{"compound": "HfF4(100)", "system": "reaction Hf* + 4 F* + PEt3(g) → Hf vacancy + HfF4(PEt3)(g) at a top Hf atom (originally bonded to 6 F), 1.52 nm² cell", "method": "RPBE//r2SCAN+rVV10", "remark": "not checked against measurements", "overall energy of reaction per atom etched [eV]": 0.24}
{"compound": "bulk crystalline Ga2O3", "space_group": "C2/m", "system": "etch reaction 1/2 Ga2O3(s) + 3 HCl(g) + CO(g) → GaCl3(CO)(g) + 1.5 H2O(g)", "method": "RPBE//r2SCAN+rVV10", "remark": "only r2SCAN+rVV10 has a lab check's verdict", "overall energy of reaction per atom etched [eV]": -1.17}
{"compound": "SrF2(111)", "system": "reaction Sr* + 2 F* + C2H6(g) → Sr vacancy + SrF(C2H5)(g) + HF(g) at a top Sr atom (originally bonded to 7 F), 1.29 nm² cell", "method": "HSE06-D3(BJ)//r2SCAN+rVV10", "remark": "r2SCAN+rVV10 missed its lab check on which materials etch", "overall energy of reaction per atom etched [eV]": 9.46}
{"compound": "CuCl2(001)", "system": "reaction Cu* + 2 Cl* + CH3CN(g) → Cu vacancy + CuCl2(CH3CN)(g) at a top Cu atom (originally bonded to 4 Cl), 1.67 nm² cell", "method": "rev-vdW-DF2//r2SCAN+rVV10", "remark": "not checked against measurements; a lower magnetic state may exist; its electronic state is in doubt", "overall energy of reaction per atom etched [eV]": 2.06}
{"compound": "LaF3(0001)", "system": "reaction La* + 3 F* + Hacnac(g) → La vacancy + LaF2(acnac)(g) + HF(g) (acnac = 4-iminopent-2-en-2-olate) at a top La atom (originally bonded to 9 F), 1.33 nm² cell", "method": "HSE06-D3(BJ)//r2SCAN+rVV10", "remark": "r2SCAN+rVV10 missed its lab check on which materials etch", "overall energy of reaction per atom etched [eV]": 5.79}
{"compound": "(100) surface of β-ZrF4", "system": "reaction Zr* + 4 F* + 2 Hacac(g) → Zr vacancy + ZrF2(acac)2(g) + 2 HF(g) at a top Zr atom (originally bonded to 6 F), 1.54 nm² cell", "method": "HSE06-D3(BJ)//r2SCAN+rVV10", "remark": "r2SCAN+rVV10 missed its lab check on which materials etch", "overall energy of reaction per atom etched [eV]": 2.67}
{"compound": "CaF2(111)", "system": "reaction Ca* + 2 F* + Hacac(g) → Ca vacancy + CaF(acac)(g) + HF(g) at a top Ca atom (originally bonded to 7 F), 1.52 nm² cell", "method": "r2SCAN+rVV10", "remark": "this method missed its lab check on which materials etch", "overall energy of reaction per atom etched [eV]": 5.94}
{"compound": "amorphous-phase HfOF2", "system": "reaction Hf* + 4 F* + 3 Al(CH3)3(g) → Hf vacancy + HfF(CH3)3(g) + 3 AlF(CH3)2(g) at a top Hf atom (originally bonded to 6 F), 1.39 nm² cell", "method": "rev-vdW-DF2//r2SCAN+rVV10", "remark": "r2SCAN+rVV10 missed its lab check on which materials etch; one site of one small amorphous model", "overall energy of reaction per atom etched [eV]": 3.00}
{"compound": "bulk crystalline MnCl2", "space_group": "R-3m", "system": "etch reaction MnCl2(s) + 2 CH4(g) → Mn(CH3)2(g) + 2 HCl(g)", "method": "RPBE//r2SCAN+rVV10", "remark": "only r2SCAN+rVV10 has a lab check's verdict", "overall energy of reaction per atom etched [eV]": 5.13}
{"compound": "fluorinated m-HfO2(-111), F areal density 18.3 × 10¹⁴ cm⁻²", "system": "reaction Hf* + 4 F* + Ga(NMe2)3(g) → Hf vacancy + HfF3(NMe2)(g) + GaF(NMe2)2(g) at a top Hf atom (originally bonded to already come out onto the surface, 6.3 Å from its site, and has 6 F), in a rebuilt form of the surface, 1.31 nm² cell", "method": "ωB97M-V//r2SCAN+rVV10", "remark": "r2SCAN+rVV10 missed its lab check on which materials etch; the surface has many rebuilt forms, and lower ones may exist; the surface is metastable, as it has a lower form", "overall energy of reaction per atom etched [eV]": 3.35}
{"compound": "bulk crystalline In2O3", "space_group": "Ia-3", "system": "etch reaction 1/2 In2O3(s) + 3 HCl(g) + NMe3(g) → InCl3(NMe3)(g) + 1.5 H2O(g)", "method": "ωB97M-V//r2SCAN+rVV10", "remark": "only r2SCAN+rVV10 has a lab check's verdict; the last uptake includes an O atom's return to its site", "overall energy of reaction per atom etched [eV]": -1.78}
{"compound": "bare wurtzite ZnO(10-10)", "system": "reaction Zn* + 2 HCl(g) + pyridine(g) → Zn vacancy holding 2 H + ZnCl2(py)(g) (py = pyridine) at a top Zn atom (originally bonded to 3 O), 1.34 nm² cell", "method": "rev-vdW-DF2//r2SCAN+rVV10", "remark": "not checked against measurements", "overall energy of reaction per atom etched [eV]": -2.27}